Computed values

Q: What does ωB97M-V/SMD//B3LYP-D4 with no outer waters give for [MoO2(C7H4O3)(OH)(H2O)]- in aqueous media (distorted octahedral, singlet, ligand bound by 1 carboxyl O and 1 phenolic O; ligand, in any protonation state: salicylate)?
A: The Wiberg bond index between Mo and the ligand's phenolic O is 0.47, the Wiberg bond index (WBI) for Mo–O(carboxyl) is 0.48, the minimum Mo=O Wiberg bond order is 1.67, the highest Mo–oxo Wiberg bond order is 1.70, the Mo–OH Wiberg bond index is 0.74 and the Mo–O(water) Wiberg bond order is 0.12.